Computed values

Formula	Symmetry	Case	Theory	Remark	Result	expt.
Cu native-oxide surrogate, Cu$_2$O(100) with 5.6 bridging OH per square nanometer	-	reaction Ru(EtCp)2 → C14H17Ru* + H* (by C-H scission, and then H2O leaves to the gas; Ru(EtCp)2 = bis(ethylcyclopentadienyl)ruthenium) at a full inhibitor layer of bis(dimethylamino)dimethylsilane (bound by SiMe2(NMe2)2 + H* → SiC4H12N* + C2H7N; 1.4 per nm²), less one molecule per cell,, cell footprint 1.43 nm², gas pressure set to 10 Pa	transition-state theory on rev-vdW-DF2//r²SCAN+rVV10	not checked against measurements; with estimated vibrations	log10 of net reaction events per site per second at 150 °C, disregarding competing reactions -6.3; log10 of net reaction events per site per second at 250 °C, disregarding competing reactions -5.3; log10 of net reaction events per site per second at 350 °C, disregarding competing reactions -4.5	-
H/Ru(0001) (1 ML, fcc hollow)	-	O atom (in H2O2; bonded to H and O, and to Ru of the surface) of reacted O3 (split into H2O2 (with H2 from the slab, on Ru) and O (on Ru)), coverage = 0.99/nm2	PBEsol ΔSCF on r²SCAN+rVV10 geometries	not checked against measurements; other products may be lower	O 1s core-level shift vs. O-bonded O in gaseous O$_3$ (adsorbate-free surface work function added to the binding energy) -3.82 eV	-
anatase cell of 8 TiO$_2$ units with 2 Al and 2 Ta occupying Ti positions	-	energetically preferred among sampled configurations, mechanically free, C222 structure, axes a ≤ b of the anatase parent cell	r²SCAN+rVV10	not checked against measurements	a-axis lattice constant 3.763 Å; lattice constant b 3.763 Å; lattice parameter c 9.588 Å; volume per formula unit 33.94 Å^3	-
an O vacancy in a stack of amorphous HfO2 between TaN(001) electrodes with 4.8 more O per nm²	-	2.0 Å from the electrode's outer plane at interface 1, at a site bonded to 2 Hf + 1 Ta, 8.0×10¹³ per cm²	LAK	one site in one model; includes another atom's leaving its site; only metastable here	Bader charge transfer from defect to electrode, in electrons gained by the electrode 1.19	-
elementary step Ti(NH$_3$)Br$_2$* → Ti(NH$_2$)Br$_2$* + H* at the N/Ti-terminated (100) surface of TiN	-	-	harmonic transition-state theory on r²SCAN+rVV10//rev-vdW-DF2	the same calculation in rev-vdW-DF2 missed its lab check on barriers	log10 of the forward rate coefficient in s⁻¹ at 200 °C 7.3; log10 of the forward rate coefficient in s⁻¹ at 300 °C 8.1; log10 of the forward rate coefficient in s⁻¹ at 400 °C 8.7; log10 of the reverse rate constant in s⁻¹ at 300 °C, per site at unit coverages 2.5	-
orthorhombic titanium silicide (TiSi$_2$)	Fddd	(011) slab, outer planes as cut: Si2/Si2/Ti2/Si2 at depths of 0.0/1.0/2.0/3.0 Å, axes: 4.8 × 8.3 × 8.5 Å	r²SCAN+rVV10//rev-vdW-DF2	not checked against measurements	workfunction 4.95 eV	TiSi2 (Fddd): work function 3.95 eV
α-quartz SiO2(0001) with 9.7 geminal silanols per nm², after adsorbing 2.8 HF per nm²	-	1.44 nm² cell	r²SCAN+rVV10	-	broken back-bond count per simulation cell 0.0	-
ZrO$_2$ in the polar orthorhombic Pca2_1 phase	-	(001) thin film, +1% biaxial misfit strain, collective polarization reversal with the roles of the polar and spacer layers interchanged	r2SCAN	the same calculation in r2SCAN+rVV10 missed its lab check; real films switch at far lower fields	E$_c$,int from the path's maximum slope, forward direction 9.5 MV/cm; theoretical intrinsic coercivity from the steepest slope of the polarization-reversal path, backward 10.2 MV/cm	-
cubic Al	Fm-3m	interstitial N paired with F sitting off-centre in the Al vacancy, supercell: 108 sites, separation: 3.16 Å, shared host neighbors: none, Al neighbors: 3 for F, 3 for N	RPBE on rescaled r²SCAN geometries	not checked against measurements; takes r2SCAN's k-mesh correction, which is too large for this functional; may include binding to the vacancy beside F; the interaction reaches far, so further shells and periodic images may matter	binding energy of the complex (positive if association is favoured) -0.508 eV	-
alpha-Al$_2$O$_3$	R-3c	Be$_{Al}$	HSE06	this charge state isn't settled	d$_{min}$(Be–O), q = +3 1.56 Å; displacement of Be from the lattice site in charge state +3 0.77 Å; d$_{min}$(Be–O), q = +1 1.61 Å; displacement of Be from the lattice site in charge state +1 0.52 Å; d$_{min}$(Be–O), q = 0 1.59 Å; displacement of Be from the lattice site in charge state 0 0.67 Å	-
elementary step Al(C$_2$H$_5$)$_2$F* → Al(C$_2$H$_5$)$_2$* + F* at the Al/Ni-terminated (110) surface of NiAl	-	-	harmonic transition-state theory on r²SCAN+rVV10//rev-vdW-DF2	the same calculation in rev-vdW-DF2 missed its lab check on barriers	log10 of the forward rate coefficient in s⁻¹ at 200 °C 7.3; log10 of the forward rate coefficient in s⁻¹ at 300 °C 8.3; log10 of the forward rate coefficient in s⁻¹ at 400 °C 9.1; log10 of the reverse rate constant in s⁻¹ at 300 °C, per site at unit coverages 12.7; log10 of the reactive uptake coefficient per gas-surface collision at T = 300 °C 0.0	-
IrO(CH$_2$CHCH$_2$)* on Ir(111)	-	-	optB88-vdW//rev-vdW-DF2	the same calculation in rev-vdW-DF2 missed its lab check	ΔE$_{form}$ (ref. Ir(s), CH$_4$(g), H$_2$O(g), H$_2$(g)) 3.38 eV	-